Simulation summary

formula, system, functional, remark, result
the reaction MoH2Cp2* + H* → MoH2(Cp)* + CpH* on Mo(111), -, rev-vdW-DF2, "this method missed its lab check; an adsorbate's ring lies on the surface, and has nearly left its metal; the saddle is only one stage's, and another may be higher; the barrier may be far too high, as the path may not begin at the reactant's lowest pose; DFT didn't follow the whole path", energy barrier measured from the isolated adsorbed reactants 1.83 eV
reaction Ir(C2H4)2(acac)* + O* → Ir(C2H4)2* + CH3C(O)2CHC(CH3)O* on Ir(100), acac: acetylacetonate, r2SCAN+rVV10//rev-vdW-DF2, "the same calculation in rev-vdW-DF2 missed its lab check; the path may rise further; only an estimate, as no saddle converged", energy barrier measured from the isolated adsorbed reactants 0.95 eV
Langmuir–Hinshelwood step cyclo[C(CH3)(O)CHCHCHCH](a) + O(a) → cyclo[C(CH3)(O)CHCCHCH](a) + OH(a) over Rh(100), -, r2SCAN+rVV10//rev-vdW-DF2, the same calculation in rev-vdW-DF2 missed its lab check, energy barrier measured from the isolated adsorbed reactants 1.53 eV
reaction Ni(tmeda)Cl* + AlH(CH3)2Cl* → Ni(tmeda)(CH3)Cl* + AlH(CH3)Cl* on Al-terminated NiAl(100), tmeda: tetramethylethylenediamine, r2SCAN+rVV10//rev-vdW-DF2, "the same calculation in rev-vdW-DF2 missed its lab check; a bond is so stretched that an adsorbate may be little more than its pieces; only an estimate, as no saddle converged", energy barrier measured from the isolated adsorbed reactants 0.83 eV
the reaction H2O* + O* → 2 OH* on Al/Rh-terminated RhAl(110) precovered with 8.9 O per nm², 1.01 nm² cell, optB88-vdW//rev-vdW-DF2, "the same calculation in rev-vdW-DF2 missed its lab check on clean surfaces' barriers; the surface itself rearranges; the layer rearranges into a higher form than its reference, and a lower one may exist; may include a further rebuilding of the surface", "energy barrier measured from the isolated adsorbed reactants 0.30 eV; reverse reaction barrier with respect to separately adsorbed products 0.50 eV; transition-state destabilization relative to the clean surface, both energies referenced to the gas (positive = less stable) -0.73 eV"
reaction Pt(Cp)* + O* → Pt* + cyclo[CH(O)CHCHCHCH]* on Pt(111), -, rev-vdW-DF2, "this method missed its lab check; the saddle is only one stage's, and another may be higher; a much lower path may exist; DFT didn't follow the whole path", energy barrier measured from the isolated adsorbed reactants 1.44 eV
elementary step Ti(CH3)Cl3* + H* → TiCl3* + CH4* on Si/Ti-terminated Ti5Si3(0001), -, rev-vdW-DF2, this method missed its lab check; the program warned about an electronic state; a much lower path may exist, energy barrier measured from the isolated adsorbed reactants 1.96 eV
elementary step CoCl2* + SiI3* → CoCl* + SiClI3* on Co/Si-terminated CoSi2(110), -, optB88-vdW//rev-vdW-DF2, "the same calculation in rev-vdW-DF2 missed its lab check; close to its periodic image, so may depend on the cell's size; only an estimate, as no saddle converged", energy barrier measured from the isolated adsorbed reactants 1.00 eV
reaction Ru(acac)2(CO)2* + O* → Ru(CH3C(O)CHC(CH2)O)(acac)(CO)2* + OH* on Ru(0001) precovered with 5.0 O per nm², "1.59 nm² cell, acac: acetylacetonate", rev-vdW-DF2, this method missed its lab check on clean surfaces' barriers, energy barrier measured from the isolated adsorbed reactants 1.00 eV
MoF6* + SiH3* → MoF5* + SiH3F* on Mo/Si-terminated t-MoSi2(110), -, optB88-vdW//rev-vdW-DF2, "the same calculation in rev-vdW-DF2 missed its lab check; only an estimate, as no saddle converged", energy barrier measured from the isolated adsorbed reactants 0.24 eV
reaction CuCl* + H* → Cu* + HCl* on Al-terminated θ-CuAl2(001) precovered with 19.2 H per nm², 1.46 nm² cell, r2SCAN+rVV10//rev-vdW-DF2, "the same calculation in rev-vdW-DF2 missed its lab check on clean surfaces' barriers; the surface itself rearranges; the layer rearranges into a higher form than its reference, and a lower one may exist", energy barrier measured from the isolated adsorbed reactants 2.44 eV; reverse reaction barrier with respect to separately adsorbed products 1.03 eV
elementary step RuF2* + H* → RuF* + HF* on Al/Ru-terminated RuAl(110), -, r2SCAN+rVV10//rev-vdW-DF2, "the same calculation in rev-vdW-DF2 missed its lab check; the saddle is only one stage's, and another may be higher; DFT didn't follow the whole path; the slab's lower magnetic state isn't used", energy barrier measured from the isolated adsorbed reactants 1.82 eV
Si3H8* + Cl* → SiH3SiH2SiH2* + HCl* reaction on Ni/Si-terminated NiSi(111) predosed to 6.9 Cl per nm², 1.16 nm² cell, r2SCAN+rVV10//rev-vdW-DF2, "the same calculation in rev-vdW-DF2 missed its lab check on clean surfaces' barriers; an adsorbed state may be short-lived; the layer rearranges into a higher form than its reference, and a lower one may exist; the surface itself rearranges", energy barrier measured from the isolated adsorbed reactants 1.11 eV